First-principles data

| Crystal | Symmetry | System | Functional | Remark | Result |
|---|---|---|---|---|---|
| Mg$_{5}$Zn$_{4}$Al$_{4}$(101) surface | I4/m | 3.8 Å thick | DFT (LDA) | doubtful: it includes the strain energy of another functional's geometry | surface energy σ 1.0 J m⁻² |
| BeP2 | C2/c | - | PET-OMAD-S (machine-learned potential) | - | E$_{f}$ -0.3 eV per atom |
| AlPS3Se | P1 | Br substituting for S (site 2 of 3), 1 in 18 | DFT-PBEsol | - | net spin magnetization integrated over the cell 1 μB; largest on-site spin moment 0.215 μB |
| LaCoN$_{3}$ | C2/m | neutral $\mathrm{V_{N}}$ center (site 1 of 3), simulation box of 30 atoms | r²SCAN+rVV10 | - | net spin magnetization integrated over the cell 1 μB; largest on-site spin moment 0.839 μB |
| ZnSe (zinc selenide) | - | $\mathrm{Nb_{Zn}}$ center, site fraction 1/16 | DFT-PBEsol | - | net spin magnetization integrated over the cell 2.926 μB; largest on-site spin moment 1.607 μB |
| MgS2 | R-3m | (11-20) surface, 7.9 Å film | DFT-r2SCAN | - | electron affinity χ 3.8 eV |
| NbRh | P2$_{1}$/m | - | optPBE-vdW | doubtful: it includes the strain energy of another functional's geometry | E$_{f}$ -0.4 eV per atom |
| ZnMoF$_{6}$(11-20) surface | R-3 | 13.0 Å thick | r²SCAN+rVV10 | - | surface energy σ 0.8 J m⁻² |
| LaSc2Ga2 | I4/mmm | Ta substituting for Sc, 1 in 10 | DFT-PBEsol | - | average DOS within approximately ±0.4 eV of the Fermi level 1.018 states/eV per atom |
| Hf$_{4}$NbZn$_{5}$(101) surface | P4/mmm | 9.8 Å thick | BEEF-vdW | doubtful: it includes the strain energy of another functional's geometry | surface energy σ 1.9 J m⁻² |
| Mg$_{3}$Cd$_{2}$ZnSe$_{6}$ | P3m1 | neutral $\mathrm{V_{Cd}}$ center (site 2 of 2), simulation box of 48 atoms | DFT-r2SCAN | - | average outward displacement of the defect's nearest neighbors -0.149 Å; maximum change in position of a host atom 0.201 Å |
| FeGa | R-3m | - | r²SCAN+rVV10 | - | average DOS within approximately ±0.4 eV of the Fermi level 0.442 states/eV per atom; degree of spin polarisation around E$_{F}$ -58.95 %; largest on-site spin moment 2.710 μB |
| Co$_{4}$CuSe$_{8}$(001) surface | F-43m | 4.9 Å thick | DFT-HSE06 | - | computed band gap 0.0 eV |
| Cr3Au5 | Cmmm | - | DFT-r2SCAN | not the ground state | E$_{f}$ 0.0 eV per atom |
| Mg$_{4}$La$_{2}$PtAg(010) surface | Amm2 | 8.8 Å thick | HISS | doubtful: it includes the strain energy of another functional's geometry | surface energy σ 1.0 J m⁻² |
| Zn$_{2}$NBr(100) surface | Pna2$_{1}$ | 9.3 Å thick | DFT-PBEsol | - | surface energy σ 0.7 J m⁻² |